[rev-vdW-DF2//r2SCAN+rVV10] silicon (111) surface, initially bare with a (2×2) adatom and rest-atom structure, with 5.2 × 10¹⁴ Br atoms/cm² adsorbed, removal of one surface atom as SiBr2(g), surface area of 1.53 nm² per cell (remark: not checked against measurements; a rebuilt layer, which a real surface needn't reach; an upper bound): removal energy (at the easiest site found, with any ligands taken from the surface) = 3.14 eV
[r2SCAN+rVV10] AlN(10-10) with 1 ML NH2 atop surface Al and 1 ML H atop surface N (one per site), band of the N-C stretch of CH2 bonded to C and N (mixed with the N-C stretch of CH3 bonded to N; 2 modes per cell) at the reacting site after the step N-H* + Hf(NEtMe)4 → N-Hf(NEtMe)3* + HNEtMe, in-plane cell area of 0.9 nm² (remark: noisy force constants; the product may have lower forms): harmonic wavenumber of the band's lowest mode = 1144 cm-1, harmonic wavenumber of the band's highest mode = 1168 cm-1, harmonic wavenumber (as seen by a field normal to the surface) = 1163 cm-1, harmonic wavenumber (as seen by a field parallel to the surface) = 1154 cm-1
[DD-r2SCAN] monoclinic zirconium oxide, strontium-for-zirconium substitution (Sr_{Zr}), spin state with total moment 1 μB for defect charge -1 and 0 μB for defect charge -2 (remark: one charge is never the lowest (negative U); the host also self-traps holes; from an extrapolated curve; such barriers missed their lab check, and real ones can be far lower): classical capture barrier from the configuration-coordinate curves (hole capture at charge -2) = 0.00 eV, Marcus capture barrier (hole capture at charge -2) = 0.00 eV
[HSE06] an Al vacancy near the interface of pseudomorphic Al0.25Ga0.75N on GaN(0001), 1.0 Å into the Al0.25Ga0.75N from interface 2, the N face, (000-1), of GaN against Al0.25Ga0.75N, at a site bonded to 4 N (remark: one site in one model; this method missed its lab check): vertical level above valence band of GaN (charge 0 to -1) = 1.94 eV, relaxation energy after the vertical transition (charge 0 to -1) = 0.56 eV, vertical level above valence band of GaN (charge -1 to 0) = 0.90 eV, relaxation energy after the vertical transition (charge -1 to 0) = 0.48 eV, mass-weighted displacement ΔQ between the charge states (0/-1) = 1.8 amu^½ Å
[ωB97M-V/SMD//B3LYP-D4 with 12 explicit outer waters] reaction [Ce(H2O)8]³⁺ + C6H4NO2⁻ ⇌ [Ce(C6H4NO2)(H2O)7]²⁺ + H2O in aqueous solution, ligand, in any protonation state: picolinate (remark: this method missed its lab check; the method's mean absolute error on like measurements is 2.5 log units): log10 of the binding constant at 25 °C = 7.1, standard Gibbs energy of reaction at 25 °C = -40.3 kJ/mol
[ωB97M-V/SMD//B3LYP-D4] Ti–O bond cleavage in Ti(OH)3-OTi(OH)3 (TiO2 cluster model) by acetic acid in aqueous solution, with 3 extra explicit water molecules and 1 M etchant, route where the new group first attaches to the metal (remark: this method missed its lab check; includes the metal's uptake of water; the metal may hold too few waters; forms with a further bridge, which can be much lower, were left out): Gibbs energy of the reactant complex relative to the separated reactants (25 °C) = -6.7 kJ/mol, Gibbs energy of the first transition state relative to the separated reactants (Ti-O forms, 25 °C) = -1.7 kJ/mol, Gibbs energy of the first intermediate relative to the separated reactants (with the bond whole and a new group other than water on the metal, 25 °C) = -18.3 kJ/mol, Gibbs energy of the second transition state relative to the separated reactants (H transfer, 25 °C) = 5.6 kJ/mol, Gibbs energy of the second intermediate relative to the separated reactants (with the bond whole and a new group other than water on the metal, 25 °C) = -7.2 kJ/mol, Gibbs energy of the product complex relative to the separated reactants (25 °C) = 18.6 kJ/mol
[r2SCAN] cubic IrAl [#221], vacancy-mediated lanthanum diffusion, substituting for Ir, as a complex with a vacant Ir site (remark: not checked against measurements; the ideal crystal is unstable in this method; an upper bound; activation energies built on it missed their lab check): migration barrier (in all three dimensions) = 4.18 eV, top of the highest hop in which the guest moves (above the lowest guest-vacancy pair) = 0.92 eV
[PBEsol] single S atom adsorbed on Pd(100): distance to the nearest Pd atom (at its lowest site) = 2.28 Å, height above the clean surface's outermost atom (at its lowest site) = 1.20 Å, Bader charge (at its lowest site) = -0.17 e, magnitude of its Hirshfeld spin moment (at its lowest site) = 0.00 μB
[HSE06] interstitial H atom near the interface of a HfSiO4 layer on Si(001), 0.1 Å into the Si from interface 2, the lower (001) face of Si against HfSiO4, bonded to 1 O at charge +1, bonded to 1 Si at charge -1 (remark: one site in one model; a metastable level; its rebonding leaves an atom further out short of a bond; this method missed its lab check): transition level above valence band of amorphous HfSiO4 (0/-1) = 3.84 eV, transition level below conduction band of amorphous HfSiO4 (0/-1) = 2.06 eV
[r2SCAN+rVV10] trigonal HfS2 (hafnium(IV) sulfide) [#164], 1T, tensile strain along [10-10] with all other stresses allowed to relax (remark: past the first instability in r2SCAN+rVV10): true tensile stress (at 15% tensile strain) = 15.8 GPa, true tensile stress (at 17.5% tensile strain) = 17.1 GPa, true tensile stress (at 20% tensile strain) = 17.8 GPa, true tensile stress (at 22.5% tensile strain) = 18.1 GPa, true tensile stress (at 25% tensile strain) = 18.0 GPa, true tensile stress (at 27.5% tensile strain) = 17.5 GPa
[transition-state theory on r2SCAN+rVV10] Al2SiO5 with an amorphous structure, reaction Al-O + HCl → Al-Cl + H-O of one molecule with one Al-O bond, local geometry of one bond selected for a low transition state: length 1.92 Å, Al–O–Al angles involving it 124° and 127°, 5 O nearest neighbours at the attacked Al, 3 Al at the leaving O (remark: not checked against measurements; a learned potential made the glass; may be several orders of magnitude too high; the search is unsure in glasses with a metal; no tunnelling or back reaction): log10 of the rate constant in s⁻¹ (once the molecule is beside the bond, 25 °C) = 7.1, log10 of the rate per bond in s⁻¹ (in equilibrium with the gas at 1 bar, 25 °C) = 7.1
[r2SCAN with HSE06 band edges] luzonite Ga3AlAs4 [#215], gold-for-gallium substitution (Au_{Ga}), alloy with an ordered atomic arrangement (remark: not converged with the cell's size; spin-orbit coupling matters here, and is left out; less sure for a partly filled d or f shell; a lower state may be missing): transition level above valence band (0/-1) = 0.44 eV, transition level below conduction band (0/-1) = 1.23 eV
[rev-vdW-DF2] PH3 on Rh(100): shortest bond from adsorbate P to surface Rh = 2.23 Å, P-H bond length within the adsorbate = 1.42 Å
[r2SCAN on HSE06 geometries] m-hafnium dioxide, carbon–scandium defect pair (C_{O}–Sc_{Hf}), charge +1, spin 1, on the O site with 3 Hf at a mean 2.08 Å, about C1 symmetry, nucleus: C with 1 O at 1.32 Å, 1 Sc at 2.31 Å and 2 Hf at 2.45 to 2.46 Å, part of the defect and with the most spin (remark: the ground state is unsure; in a test radical the isotropic part was over 25% off the all-electron value): isotropic ¹³C hyperfine coupling a = 102 MHz, axial ¹³C hyperfine coupling b (A∥ = a + 2b) = -32.1 MHz
[r2SCAN+rVV10] (101) surface of α-cristobalite SiO2 with 4.9 Q³ silanols/nm², band of the Hf-S stretch of SH bonded to Hf (mixed with the torsion of SH bonded to Hf; one mode per cell) at the reacting site after the step O-HfI3* + H2S → O-HfI2(SH)* + HI (earlier: HfI4 binds at O-H and loses I as HI), in-plane cell area of 1.6 nm² (remark: such values missed their lab check in r2SCAN+rVV10; the product may have lower forms; less sure, as it couples to atoms that were held): harmonic wavenumber = 337 cm-1, harmonic wavenumber with D in place of H = 326 cm-1
[PBEsol] barium and tungsten co-doped tetragonal-phase ZrO2 (P42/nmc), at 6.25% and 6.25% of cation sites, respectively, 0 GPa, Zr28Ba2W2O64 quasirandom supercell, single configuration (remark: the same calculation in r2SCAN+rVV10 missed its lab check; the tetragonal cell is distorted, and is tetragonal only on average): energy relative to the polar Pca21 phase = -24.0 meV per formula unit
[r2SCAN] amorphous In-Ga-Zn oxide (In:Ga:Zn = 1:3:6), Zn atom (neighbours O at 1.93, 2.01 and 2.09 Å; H at 1.63 Å; nearest metal In at 3.14 Å; 1.63 Å from the defect) at an O vacancy holding one H (charge -1; as H on metal; the missing O was bonded to 4 Zn; nearest metals Zn at 1.6 Å, Zn at 1.8 Å, Zn at 1.8 Å, Zn at 2.3 Å and Zn at 3.1 Å) (remark: not checked against measurements; a learned potential made the glass; metals trap two of the electrons, and in HSE06 such forms are almost never as stable as charge +1; without the cell's charged background, about 0.2 eV higher per unit of positive charge; with the core hole its sign may differ): initial-state Zn 1s binding-energy shift (relative to its element's mean in the defect-free film) = 0.26 eV, initial-state Zn 1s binding-energy shift (relative to the same atom without the defect) = -0.01 eV
[r2SCAN+rVV10] wurtzite-type Al0.75Sc0.25N containing Hf at 6.25% of cation sites and charge-balancing cation vacancies at 2.08% of cation sites, (0001)-oriented film at +2% biaxial strain, single Al32Sc12Hf3N48 special quasirandom structure: mean Bader charge of N = -2.29 e
[HISS] zinc-blende cadmium(II) telluride [#216], tellurium vacancy (V_{Te}), spin state with total moment 1 μB for defect charge +1 and 0 μB for defect charge 0 (remark: one charge is never the lowest (negative U); one vibration describes it poorly; from an extrapolated curve; such barriers missed their lab check, and real ones can be far lower): classical capture barrier from the configuration-coordinate curves (hole capture at charge 0) = 0.01 eV
[PBEsol] cubic RuAl (ruthenium monoaluminide) [#221], random substitution of ruthenium by fluorine, 6.1 defects per 100 lattice sites, i.e. 12% of the Ru sublattice (remark: many defects may have changed form on relaxing; not fully relaxed): root-mean-square displacement of the atoms from their lattice sites = 0.28 Å, largest principal strain against the perfect crystal at equal volume (in any cell, uncertain by up to 2 points) = 0.2 %
[r2SCAN molecular dynamics] WSe2 (tungsten(IV) selenide), primary knock-on selenium atom, 2H polytype (3 W neighbours), 150-atom box at 0 K on the r2SCAN+rVV10 lattice, knock-on aimed ~3° off one bond, into its partner, 3° from head-on at a bonded neighbour, 46° from the c axis, clearing the W atom 2.5 Å ahead by 0.1 Å (remark: not checked against measurements): energy stored in the relaxed damage (after a recoil of 35.7 eV) = 9.05 eV
[RPBE] three-coordinated Si defect (2 × Si, 1 × O neighbors) near the interface of Si(001) with HfO2, 0.4 Å into the Si from interface 1, the upper (001) face of Si against HfO2, total charge 0, reaction: Si-H + H2O → Si-OH + H2 (remark: one path at one site in one model; more than one step, with one saddle converged; the reactants have a lower arrangement; the start differs between HSE06 and r2SCAN; not checked against measurements): forward barrier = 1.14 eV
[PBEsol] cubic Al (aluminium) [#225], random substitution of aluminum by germanium, N_defects/N_sites = 25.0/100: shortest distance from Ge to the nearest Ge = 2.80 Å, shortest distance from Ge to the nearest Al = 2.74 Å, shortest distance from Al to the nearest Al = 2.76 Å
[r2SCAN+rVV10//rev-vdW-DF2] the reaction CHCHCCHC* → CHCHCCC* + H* on Co/Si-terminated CoSi2(110) (remark: not checked against measurements): reaction energy (each species adsorbed separately) = 0.42 eV
[rev-vdW-DF2] Ru_6 on clean GaN(10-10), lowest-energy isomer identified, without surface reaction (remark: the same calculation in r2SCAN+rVV10 missed its lab check; the intact adatom is only metastable; a larger cell may hold a lower, longer shape; the flat form isn't level): binding energy per atom against isolated adatoms (positive if bound) = 1.94 eV, energy to detach one atom as an isolated adatom = 2.68 eV
[r2SCAN+rVV10] bare surface of amorphous InGaZnO4, reaction SiH(NMe2)3 → SiH(NMe2)2* + NMe2* (dissociative adsorption), in-plane supercell area of 1.16 nm² (remark: this method missed its lab check on barriers; a higher saddle may lie on the way; one patch of a glass that a learned potential made): activation barrier (from the adsorbed state) = 1.25 eV, transition-state energy (relative to the separated reactants) = -1.61 eV, reverse barrier = 0.14 eV
[HSE06] rutile tin(IV) oxide [#136], fluorine–indium defect pair (F_{O}–In_{Sn}), charge +1, spin 1/2, about Cs symmetry, nucleus: Sn with 6 O at 2.00 to 2.17 Å, 2.17 Å from the atom with the most spin (remark: the isotropic part lacks core polarization): isotropic ¹¹⁹Sn hyperfine coupling a = 109 MHz, axial ¹¹⁹Sn hyperfine coupling b (A∥ = a + 2b) = 4.51 MHz
[harmonic transition-state theory on rev-vdW-DF2] reaction Ir(MeCp)(cod)* + O* → Ir(cyclo[C(CH2)CHCHCHCH])(cod)* + OH* on Ir(211) precovered with 7.7 O per nm², 1.82 nm² cell, cod: 1,5-cyclooctadiene (remark: this method missed its lab check on clean surfaces' barriers; an adsorbed state may be short-lived; may be too fast, as any rise to the separated fragments isn't counted): log10 of the forward rate constant in s⁻¹ (200 °C, per site at unit coverages) = 1.5, log10 of the forward rate constant in s⁻¹ (300 °C, per site at unit coverages) = 3.5, log10 of the forward rate constant in s⁻¹ (400 °C, per site at unit coverages) = 4.9
[optB86b-vdW] 8-layer stack of BN in Ab Bc Ca Ab Bc Ca Ab Bc stacking, stacking notation starts at the bottom, capitals mark anions (remark: not checked against measurements; this method probably binds layers somewhat too strongly): interlayer binding energy (per interface) = 25.78 meV/Å²
[r2SCAN] hexagonal HfB2 (hafnium diboride) [#191], chlorine at an interstitial site (Cl_{i}), most favorable position, Cl 2-fold coordinated by B: shortest Cl-B distance = 1.65 Å, distance of Cl from the nearest ideal B site = 1.08 Å
[optB88-vdW on rev-vdW-DF2 geometries] bare w-ZnO(10-10), ordered monolayer of the thiol C7H8S (R-SH → RS* + H*, R = benzyl, H* on a surface anion), molecules packed at 2.98 per nm², 1 to a cell (remark: this kind of calculation missed its lab check; such changes were mostly too negative): change in work function on coating (the step in the vacuum level, with no band bending) = -1.08 eV
[DLPNO-CCSD(T)/CBS//B3LYP-D4 plus ωB97M-V/SMD solvation with no outer waters and a literature proton hydration energy] solution-phase equilibrium [Sc(C6H4O2)(H2O)4]⁺ ⇄ [Sc(C6H4O2)(OH)(H2O)3] + H⁺ (solvent: water), ligand, in any protonation state: catecholate (remark: the same calculation in ωB97M-V/SMD missed its lab check; the method's mean absolute error on like measurements is 4.4 log units): pKa at 25 °C = 6.7